Calculated properties

amorphous oxide with a metal composition of In:Ga:Zn = 3:1:1, O atom (neighbours Ga at 1.88 Å (which has 4 O), Ga at 2.09 Å (5 O), In at 2.15 Å (5 O)), pristine, quenched model 6, 1 eV broadening, energies calibrated against the measured ZnO peak | LAK with a full core hole on r2SCAN geometries (remark: not checked against measurements; a learned potential made the glass) | oxygen K-edge photoabsorption cross section at peak 1 of 3: 1.16 Mb | cross section at the 2nd of 3 maxima in the O K-edge NEXAFS: 0.80 Mb | O K-edge XAS peak height (absolute cross section, 3rd of 3 peaks): 0.42 Mb
RuSi (Pm-3m), Sn migration by the vacancy mechanism, starting from Sn on Ru's site and a vacancy of Ru, whose lowest pair has Sn moved to Si's site | optB86b-vdW on r2SCAN geometries (remark: not checked against measurements; may not be converged with the cell's size; the host rearranges differently round the pair and the lone vacancy) | vacancy–solute binding energy, positive for attraction: 0.55 eV
SiH₂I₂ + CH₃C(O)OH → SiHI₂OC(CH₃)(O) + H₂ protolysis transition state in the gas phase, singlet-state reaction | ωB97X-D3(BJ) | forming-bond distance r(H–H): 0.99 Å | MBO of the forming H–H bond: 0.43
gas-phase abstraction Cu(P(CH3)3)Cp + Cl → Cu(P(CH2)(CH3)2)Cp + HCl | ωB97X-D3(BJ) | Hirshfeld atomic charge of copper in product 1: 0.28 e | length of the new chlorine–hydrogen bond in the second reaction product: 1.28 Å | Mayer bond order of the second product's new chlorine–hydrogen bond: 0.99 | Hirshfeld charge of the chlorine atom in the second product: -0.13 e
additional Cl atom in a-Al₆₀Ti₄₀, single supercell, highest saddle of the minimax percolating path, d(Al) = 2.24 Å, d(Ti) = 2.35, 2.42 Å, ZPE-uncorrected | RPBE on rescaled r2SCAN geometries (remark: not checked against measurements; a site's energy may be too low, if the glass itself settled; a most stable site has a host atom moved to another place, and a lower one may have been missed; for H in metallic glasses such barriers are mostly above the measured ones; a learned potential made the glass) | activation energy of the diffusion coefficient: 1.81 eV
NbCl₅(AsH₃)(g) dissociating to NbCl₅(g) and AsH₃(g) | CCSD(T)//ωB97X-D3(BJ) (remark: not checked against measurements) | BDE(0 K): 0.43 eV
one adsorbed cobalt atom at a step with a triangular microfacet (B type) on the (0001) surface of osmium | r2SCAN+rVV10 | E_step − E_terrace (adatom at the lower step edge): -0.640 eV
HF-mediated Si–O bond scission in the SiGe model cluster SiH₂(GeH₃)-OH in water, plus 3 explicit H2O, etchant conc. 1 M, proceeding associatively | ωB97M-V/SMD//B3LYP-D4 (remark: this method missed its lab check; in ωB97M-V/SMD it lies below a neighboring minimum, so is no barrier from that side) | G_rel of the 1st TS (Si–F formation with 2-fold H transfer, 25 °C, separated reactants as reference): 54.0 kJ/mol | Gibbs free energy of TS2 (2 H transfers) relative to the separated reactants at 25 °C: 49.5 kJ/mol
fluorinated α-Al₂O₃ (0001) surface with 15.3 bridging F/nm², after uptake of 5.8 HF/nm², removal of one surface atom as H2O(g), cell area 1.37 nm² | rev-vdW-DF2//r2SCAN+rVV10 (remark: not checked against measurements; a rebuilt layer, which a real surface needn't reach; an upper bound) | lowest-energy removal cost among the sites examined, any ligands taken off the surface: 1.69 eV
pristine copper (111) substrate, C atom (bonded to H and 2 C; one of 2 alike) of intact adsorbed ScCp3, coverage = 1.14/nm2 | r2SCAN ΔSCF on r2SCAN+rVV10 geometries (remark: its lab check passed, but had no case like this; partly dissociated, with a bond stretched by over 18%) | C 1s BE (vs. EF, one-point calibration to experiment): 284.22 eV
monoclinic ZrO2 (P21/c), Cl on O's site next to Mg on Zr's site, charge -1, on the O site with 3 Zr at 2.05 to 2.16 Å | r²SCAN | q_Bader(O) averaged over 2 atoms 2.2 Å from the defect center: -1.32 e | net Bader charge of one oxygen atom located 2.4 Å from the centre of the defect: -1.39 e | net Bader charge of one oxygen atom located 2.6 Å from the centre of the defect: -1.31 e | net Bader charge of one oxygen atom located 2.7 Å from the centre of the defect: -1.39 e | net Bader charge of one oxygen atom located 3.1 Å from the centre of the defect: -1.38 e | q_Bader(Zr) averaged over 2 atoms 3.2 Å from the defect center: 2.63 e
amorphous HfO₂ with 6.7 OH groups per square nanometer, reaction O-H* + Ta(NMe2)5 → O-Ta(NMe2)4* + HNMe2 (first ligand exchange), surface supercell of 1.19 nm² | rev-vdW-DF2//r2SCAN+rVV10 (remark: r2SCAN+rVV10 missed its lab check on barriers; a barrierless path may exist; one patch of a glass that a learned potential made; the path ends above the lowest product, and the step's own rise may be far lower) | energetic span of the reaction path, desorption included (largest rise from any state to a later one): 0.27 eV
m-HfO₂(010) with TiN(001) top and bottom electrodes, O vacancy (4.4 Å into the monoclinic HfO2(010) from the electrode's outer plane; nearest its centre are Hf at 2.0 Å, Hf at 2.0 Å and Hf at 2.1 Å) in a stack | PBEsol on r2SCAN geometries (remark: atoms' shifts narrowly missed their lab check; one small model of the interface; the stack has a lower, rebuilt form) | ground-state (initial-state) O 1s binding-energy shift due to the defect, averaged over 2 atoms 2.6 Å from the defect's centre, 3rd highest in value of the 3 sorts at that distance: -0.04 eV | mean defect-induced initial-state ΔEB(O 1s) over 2 atoms 2.6 Å from the defect's centre (2nd highest of 3 groups there): 0.10 eV | defect-induced O 1s BE shift without final-state effects (one atom 2.6 Å from the defect center, maximum signed value of the 3 site types there): 0.19 eV | defect-induced O 1s BE shift without final-state effects (one atom 2.8 Å from the defect center, lower signed value of the 2 site types there): -0.16 eV | defect-induced O 1s core-level binding energy shift (initial-state approximation, single atom at 2.8 Å from the defect centre, higher-valued of 2 groups there): -0.05 eV | O 1s ΔBE due to the defect (initial state, single atom, r = 3.5 Å from the defect centre): -0.08 eV
Si(100)-(2×1), with one Cl on each dimer atom, one impact of a neutral 25 eV Xe atom, incident along the normal, aimed at a point 0.1 Å from the highest Si atom, on a line that passes 0.75 Å from Cl 1.9 Å above the top and 0.10 Å from Si at the top, slab at 0 K, depths below the host's highest atom, negative above it | r2SCAN molecular dynamics (remark: one trajectory, not a mean) | slab kinetic energy at 621.2 fs: 5.31 eV
CdTe (F-43m), interstitial Cu at the perfect screw dislocation, Burgers vector 1/2⟨110⟩, line along ⟨110⟩, core structure: shuffle set, in the middle of a six-membered ring, one defect per 18.5 Å of line | HSE06 on r2SCAN geometries (remark: the same calculation in r2SCAN missed its lab check in Si; the core shifts or is rebuilt, so it depends on the defects' spacing) | binding energy to the dislocation (positive = attractive) at a Fermi level 0.12 eV above the VBM: 0.73 eV | binding energy to the dislocation (positive = attractive) at a Fermi level 1.41 eV above the VBM: 0.73 eV
amorphous ternary oxide containing gallium and zinc in a mole ratio of 1 to 2, O atom (bonded to 2 Ga and 1 Zn; 1.81 Å from the defect) at an O vacancy (charge +2; the missing O was bonded to 1 Ga and 2 Zn; nearest metals Ga at 1.9 Å, Zn at 2.6 Å, Zn at 3.0 Å, Ga at 3.0 Å and Zn at 3.6 Å) | HSE06 on r2SCAN geometries (remark: such values missed their lab check; a learned potential made the glass; the sign means little, as η is near 1) | ¹⁷O QCC (C_Q): 5.07 MHz